At the PET-OMat-S (machine-learned potential) level, the (112̄0) surface plane of PtPdSi₄ (space group R3̄m) (8.7 Å film) shows a surface energy of 0.9 J/m². According to PBE0@PBE, the (110) surface plane of LiSi₂N₃ (space group Cmc2₁) (9.2 Å film) has a calculated smallest direct gap of 5.944 eV. At the LDA level, Sc substituting for Zr (site 1 of 2) in HfZr3O8 (space group Amm2) (1 in 6) (remark: doubtful: it includes the strain energy of another functional's geometry) shows a substitution energy of 2.6 eV. According to PBE, Bi substituting for Sn (next to 3 S and 3 Se) in a sheet of Sn3S2Se4 (1 in 9) has a lattice constant a of 3.841 Å, a lattice constant b of 19.91 Å, a height between the outermost atoms of 3.308 Å, a mean distance from the doped site to its 6 nearest neighbours of 2.814 Å and a change in area per atom of 1.140 %. At the PBEsol level, LiInAg₆O₄ (space group R3̄m) shows a formation energy of -0.3 eV per atom. According to r2SCAN, a neutral Li vacancy (next to 4 Li, 3 Mg and 3 Si) in Li4CaMgSi2 (space group R3m) (32-atom cell, from the pure elements) (remark: doubtful: it includes the strain energy of another functional's geometry) has a formation energy of 0.5 eV. According to LDA, a (100)-oriented film of Pt₂GeSi (about 8 Å thick ({110} on the underlying tetragonal axes), with Ta for the outermost Ge) has a work function of 4.9 eV. According to PBEsol, Ag at the Ca position in Na₂CaOF₂ (space group P4/mmm) (under +1% of biaxial strain in the (001) plane (on the ordered crystal's own axes), 1 in 4) has a calculated widest gap near the Fermi level of 1.672 eV and a calculated gap between filled and empty levels of 0.000 eV. According to PBE, Mn at the Bi position (site 1 of 3) in a sheet of Bi₃SbTe₆ (1 in 6) (remark: doubtful) has a work function of 4.9 eV. At the LDA level, ThSi2 (space group I41/amd) shows a density of states within about 0.4 eV of the Fermi level of 0.699 states/eV per atom. At the MACE-MPA-0 (machine-learned potential) level, In4AsP2Sb (space group I-42m) shows a transverse speed of sound in a polycrystal of 2.063 km/s and an elastic Debye temperature of 222.8 K. According to LDA, the neutral H interstitial in Ti₆AlSiC₄ (space group P6̄m2) (48-atom cell) has a density of states within about 0.4 eV of the Fermi level of 0.315 states/eV per atom. According to PW91, Mg5Ag2Zn5 (space group Pm) has a density of states within about 0.4 eV of the Fermi level of 0.317 states/eV per atom. According to SCAN, Ge substituting for Al (site 3 of 4) in Al4Se3S (space group P3m1) (1 in 16) (remark: doubtful: it includes the strain energy of another functional's geometry) has a substitution energy of 2.1 eV. Experiment gives the (110) surface of GaAs (F-43m) a surface energy of 0.86 J/m² (zinc-blende, (110) face). At the bond-order (force field) level, the (110) surface plane of gallium(III) arsenide (18.3 Å film) shows a surface energy of 1.1 J/m². According to PET-OMat-S (machine-learned potential), PbSiGe₃C₅ (space group R3m) has a volume of 13 Å³ per atom. At the PBEsol level, the (010) surface plane of Zn₂Al₃ (space group Immm) (21.3 Å film) shows a density of states within about 0.2 eV of the Fermi level of 0.361 states/eV per atom. At the PBE level, P at the Si position in silicon carbide (space group R3m) (under -1% of biaxial strain in the (111) plane, 1 in 16) (remark: doubtful) shows a substitution energy of 1.6 eV. At the r2SCAN+D3(BJ) level, PtAu (space group P4/mmm) shows a density of states within about 0.4 eV of the Fermi level of 0.700 states/eV per atom. According to PBE, the (112̄0) surface plane of Y₂SSe₂ (space group P6̄m2) (4.4 Å film) has an ionization energy of 4.9 eV. According to PET-OMat-S (machine-learned potential), Ge at the Al position in MgZnAl₄S₈ (space group I4̄m2) (1 in 8) has a substitution energy of 2.6 eV. Experimentally, undoped HfO2 (amorphous) has a band gap of 5.7 eV (electron energy loss spectroscopy). At the PBE level, Zr at the Hf position in hafnia (space group Pbca) (6.25% Zr) shows a calculated widest gap near the Fermi level of 3.938 eV and a calculated gap between filled and empty levels of 3.938 eV. At the SevenNet-0 (machine-learned potential) level, O at the N position (site 1 of 6) in InGa₅N₆ (space group P3m1) (1 in 18) shows a substitution energy of -1.6 eV. At the PBE level, Ta₅VC₆ (space group P3̄m1) shows a density of states within about 0.4 eV of the Fermi level of 0.364 states/eV per atom.